First-principles data

| Compound | System | Functional | Remark | Result |
|---|---|---|---|---|
| bilayer of GaSe-type Ga2SSe (S-Ga-Ga-Se from the bottom) on SnS2 sliding from AbC AccA to AbC BaaB stacking | sites lettered from the bottom, anions in capitals, strained to a common lattice | rev-vdW-DF2 | not checked against measurements | cell parameter a 3.685 angstrom; change in electrostatic potential difference across the slab (vacuum above minus vacuum below) -54.9 mV; out-of-plane 2D switchable polarisation (magnitude of ΔP$_z$/2) 0.243 pC/m |
| a CuInP2S6-type monolayer of CuScP2Se6 | relaxed from a polar start, dipole pointing up | r2SCAN+rVV10 | another form is lower than the polar one | cell parameter a 6.402 angstrom |
| a parallel bilayer of MgCl2 on ZrS2 sliding from AbC AbC to AbC BcA stacking | sites lettered from the bottom, anions in capitals, strained to a common lattice | r2SCAN+rVV10 | not checked against measurements | cell parameter a 3.654 angstrom; biaxial lattice strain on ZrS$_2$ -0.63 %; biaxial lattice strain on MgCl$_2$ 1.13 %; change in electrostatic potential difference across the slab (vacuum above minus vacuum below) -35.2 mV; out-of-plane 2D switchable polarisation (magnitude of ΔP$_z$/2) 0.156 pC/m; interlayer binding energy, AbC AbC stacking 13.19 meV/Å^2 |
| a bilayer of HfSSe (Se-Hf-S from the bottom) on SnS2 sliding from AbC AcB to AbC BaC stacking | sites lettered from the bottom, anions in capitals, strained to a common lattice | rev-vdW-DF2 | not checked against measurements | cell parameter a 3.675 angstrom; change in electrostatic potential difference across the slab (vacuum above minus vacuum below) -137.1 mV; out-of-plane 2D switchable polarisation (magnitude of ΔP$_z$/2) 0.607 pC/m |
| bilayer of GaSe-type GaInS2 (S-Ga-In-S from the bottom) on PtSe2 sliding from AbC AbbA to AbC BccB stacking | sites lettered from the bottom, anions in capitals, strained to a common lattice | optB86b-vdW | not checked against measurements | cell parameter a 3.717 angstrom; change in electrostatic potential difference across the slab (vacuum above minus vacuum below) -83.8 mV; out-of-plane 2D switchable polarisation (magnitude of ΔP$_z$/2) 0.371 pC/m |
| bilayer of BiTeI (Te-Bi-I from the bottom) sliding from AbC AcB to AbC BaC stacking | sites lettered from the bottom, anions in capitals | optB86b-vdW | not checked against measurements | in-plane lattice constant held at the single-layer value 4.341 angstrom; change in electrostatic potential difference across the slab (vacuum above minus vacuum below) -43.5 mV; out-of-plane 2D switchable polarisation (magnitude of ΔP$_z$/2) 0.193 pC/m |
| an α-In2Se3-type monolayer of Al2S2Se (S-Al-S-Al-Se from the bottom) | relaxed from a polar start, fourfold metal below and sixfold above | r2SCAN+rVV10 | - | cell parameter a 3.628 angstrom |
| a bilayer of GaSe-type Ga2SeTe (Se-Ga-Ga-Te from the bottom) sliding from AbbA BccB to AbbA CaaC stacking | sites lettered from the bottom, anions in capitals | r2SCAN+rVV10 | - | in-plane lattice constant held at the single-layer value 3.914 angstrom |
| bilayer of GaSe-type GaInS2 (S-Ga-In-S from the bottom) on SnSe2 sliding from AbC AccA to AbC BaaB stacking | sites lettered from the bottom, anions in capitals, strained to a common lattice | r2SCAN+rVV10 | not checked against measurements | cell parameter a 3.759 angstrom; biaxial lattice strain on SnSe$_2$ -1.48 %; biaxial strain of the GaSe-type GaInS2 (S-Ga-In-S from the bottom) layer 1.34 %; magnitude of the electrostatic potential step across a lone GaSe-type GaInS2 layer on this lattice 0.342 V; change in electrostatic potential difference across the slab (vacuum above minus vacuum below) -35.0 mV; out-of-plane 2D switchable polarisation (magnitude of ΔP$_z$/2) 0.155 pC/m |
| bilayer of GaSe-type Ga2SSe (Se-Ga-Ga-S from the bottom) on GaSe-type Ga2SSe (S-Ga-Ga-Se from the bottom) sliding from AbbA BaaB to AbbA CbbC stacking | sites lettered from the bottom, anions in capitals | r2SCAN+rVV10 | not checked against measurements | in-plane lattice constant held at the single-layer value 3.664 angstrom; magnitude of the electrostatic potential step across a lone GaSe-type Ga2SSe layer on this lattice 0.216 V; interlayer binding energy (in AbbA BaaB stacking) 15.26 meV/Å²; sliding barrier out of AbbA BaaB stacking 14.61 meV per unit cell; sliding barrier per area (out of AbbA BaaB stacking) 1.257 meV/Å²; energy barrier for layer sliding from AbbA CbbC stacking 9.50 meV per unit cell |
| a bilayer of SnSSe (Se-Sn-S from the bottom) on PtSe2 sliding from AbC AbC to AbC BcA stacking | sites lettered from the bottom, anions in capitals, strained to a common lattice | r2SCAN+rVV10 | not checked against measurements | cell parameter a 3.711 angstrom; biaxial lattice strain on PtSe$_2$ 0.63 %; biaxial strain of the SnSSe (Se-Sn-S from the bottom) layer -0.69 %; absolute electrostatic potential step across an isolated SnSSe layer on this lattice 0.303 V; change in electrostatic potential difference across the slab (vacuum above minus vacuum below) -95.6 mV; out-of-plane 2D switchable polarisation (magnitude of ΔP$_z$/2) 0.423 pC/m |
| 4-layer GaS slab in the AbbA/CaaC/AbbA/BaaB stacking order | sites lettered from the bottom, anions in capitals | rev-vdW-DF2 | not checked against measurements | in-plane lattice constant held at the single-layer value 3.600 angstrom; electrostatic potential of the top vacuum region relative to the bottom one -0.8 mV; OOP 2D polarization (positive when pointing up) -0.007 pC/m |
| α-In$_2$Se$_3$-type monolayer of AlGaSeTe$_2$ with Te-Al-Se-Ga-Te stacking from the bottom | relaxed from a polar start, fourfold metal below and sixfold above | PBEsol | not checked against measurements; the polar form is unstable; another form is lower than the polar one | cell parameter a 4.017 angstrom; geometric thickness (between the outermost planes of atomic centers) 6.54 angstrom; out-of-plane offset of the central anion from the metals' mean height, positive upward 0.389 angstrom; OOP 2D polarization (positive when pointing up) -8.02 pC/m; electric potential of the vacuum above relative to the vacuum below -0.906 V |
| PtSSe(S-Pt-Se)/HfS$_2$ on sliding AbC AbC → AbC BcA, PtSSe on top and its atoms listed from the bottom | sites lettered from the bottom, anions in capitals, strained to a common lattice | LDA | not checked against measurements | cell parameter a 3.580 angstrom; change in electrostatic potential difference across the slab (vacuum above minus vacuum below) 168.7 mV; out-of-plane 2D switchable polarisation (magnitude of ΔP$_z$/2) 0.747 pC/m; sliding barrier out of AbC AbC stacking 46.36 meV per unit cell; E$_b$ per area for sliding from AbC AbC stacking order 4.176 meV/Å^2; E$_b$ for sliding from AbC BcA stacking 4.57 meV per unit cell |
| bilayer of PtSSe (S-Pt-Se from the bottom) on PtSSe (Se-Pt-S from the bottom) sliding from AcB CbA to AcB AcB stacking | sites lettered from the bottom, anions in capitals | optB86b-vdW | not checked against measurements | in-plane lattice constant held at the single-layer value 3.625 angstrom |
| 180°-twisted heterobilayer of MgCl$_2$ atop PtS$_2$ sliding from the stacking sequence AbC AcB to AbC BaC | sites lettered from the bottom, anions in capitals, strained to a common lattice | r2SCAN+rVV10 | not checked against measurements | cell parameter a 3.554 angstrom; biaxial lattice strain on PtS$_2$ 0.75 %; biaxial lattice strain on MgCl$_2$ -1.63 %; change in electrostatic potential difference across the slab (vacuum above minus vacuum below) -42.6 mV; out-of-plane 2D switchable polarisation (magnitude of ΔP$_z$/2) 0.189 pC/m; interlayer binding energy per unit area for the AbC BaC stacking 13.68 meV/Å^2 |
| 5-layer stack of InSe in AbbA BccB AbbA CaaC AbbA stacking | sites lettered from the bottom, anions in capitals | r2SCAN+rVV10 | - | in-plane lattice constant held at the single-layer value 4.005 angstrom |
| HfSSe/ZrS$_2$ heterobilayer (HfSSe on top, ordered Se-Hf-S from the bottom) under interlayer sliding from AbC AcB to AbC BaC stacking | sites lettered from the bottom, anions in capitals, strained to a common lattice | r2SCAN+rVV10 | not checked against measurements | cell parameter a 3.682 angstrom; biaxial lattice strain on ZrS$_2$ 0.14 %; biaxial strain of the HfSSe (Se-Hf-S from the bottom) layer -0.14 %; absolute electrostatic potential step across an isolated HfSSe layer on this lattice 0.052 V; change in electrostatic potential difference across the slab (vacuum above minus vacuum below) -97.5 mV; out-of-plane 2D switchable polarisation (magnitude of ΔP$_z$/2) 0.431 pC/m |
| a bilayer of PtSSe (S-Pt-Se from the bottom) on SnS2 sliding from AbC AcB to AbC BaC stacking | sites lettered from the bottom, anions in capitals, strained to a common lattice | LDA | not checked against measurements | cell parameter a 3.607 angstrom; change in electrostatic potential difference across the slab (vacuum above minus vacuum below) -298.0 mV; out-of-plane 2D switchable polarisation (magnitude of ΔP$_z$/2) 1.319 pC/m; E$_b$ for sliding out of AbC BaC stacking 28.10 meV per unit cell; ΔE$_b$/A for sliding out of AbC BaC stacking 2.493 meV/Å^2; E$_b$ for sliding out of AbC AcB stacking 17.63 meV per unit cell |
| a bilayer of SnSSe (S-Sn-Se from the bottom) sliding from AbC AbC to AbC BcA stacking | sites lettered from the bottom, anions in capitals | r2SCAN+rVV10 | - | in-plane lattice constant held at the single-layer value 3.736 angstrom |
| bilayer of GaSe-type GaInS2 (S-Ga-In-S from the bottom) on SnS2 sliding from AbC AccA to AbC BaaB stacking | sites lettered from the bottom, anions in capitals, strained to a common lattice | LDA | not checked against measurements | cell parameter a 3.640 angstrom; change in electrostatic potential difference across the slab (vacuum above minus vacuum below) -87.4 mV; out-of-plane 2D switchable polarisation (magnitude of ΔP$_z$/2) 0.387 pC/m; sliding energy barrier per cell from AbC AccA stacking 19.51 meV per unit cell; area-normalised sliding barrier out of AbC AccA stacking 1.700 meV/Å^2; E$_{barrier}$ for interlayer sliding out of AbC BaaB stacking 14.86 meV per unit cell |
| 2D Al$_2$Se$_3$ monolayer of the α-In$_2$Se$_3$ structure type | relaxed from a polar start, fourfold metal below and sixfold above | r²SCAN | not checked against measurements | cell parameter a 3.762 angstrom; geometric thickness (between the outermost planes of atomic centers) 6.20 angstrom; out-of-plane offset of the central anion from the metals' mean height, positive upward 0.356 angstrom; OOP 2D polarization (positive when pointing up) -17.14 pC/m; electric potential of the vacuum above relative to the vacuum below -1.936 V |
| ZrSSe/HfSe$_2$ heterobilayer (ZrSSe on top, ordered Se-Zr-S from the bottom) under interlayer sliding from AbC AcB to AbC BaC stacking | sites lettered from the bottom, anions in capitals, strained to a common lattice | rev-vdW-DF2 | not checked against measurements | cell parameter a 3.723 angstrom; change in electrostatic potential difference across the slab (vacuum above minus vacuum below) -177.0 mV; out-of-plane 2D switchable polarisation (magnitude of ΔP$_z$/2) 0.783 pC/m |
| bilayer of MoSSe (Se-Mo-S from the bottom) on MoSSe (S-Mo-Se from the bottom) sliding from AbA BcB to AbA CaC stacking | under a vertical pressure of 8 GPa, sites lettered from the bottom, anions in capitals | r2SCAN+rVV10 | not checked against measurements | in-plane lattice constant held at the single-layer value 3.236 angstrom; absolute electrostatic potential step across an isolated MoSSe layer on this lattice 0.741 V; change in electrostatic potential difference across the slab (vacuum above minus vacuum below) 211.2 mV; out-of-plane 2D switchable polarisation (magnitude of ΔP$_z$/2) 0.935 pC/m; interlayer slip barrier 56.45 meV per unit cell; sliding energy barrier per unit area 6.227 meV/Å^2 |
| MoS$_2$, 6 layers, AbA/CaC/BcB/CaC/AbA/BcB stacking | sites lettered from the bottom, anions in capitals | optB86b-vdW | not checked against measurements | in-plane lattice constant held at the single-layer value 3.161 angstrom; electrostatic potential of the top vacuum region relative to the bottom one -59.5 mV; OOP 2D polarization (positive when pointing up) -0.527 pC/m |
| bilayer of GaSe-type Ga2SSe (S-Ga-Ga-Se from the bottom) on PtSe2 sliding from AbC AccA to AbC BaaB stacking | sites lettered from the bottom, anions in capitals, strained to a common lattice | optB86b-vdW | not checked against measurements | cell parameter a 3.696 angstrom; change in electrostatic potential difference across the slab (vacuum above minus vacuum below) -92.2 mV; out-of-plane 2D switchable polarisation (magnitude of ΔP$_z$/2) 0.408 pC/m |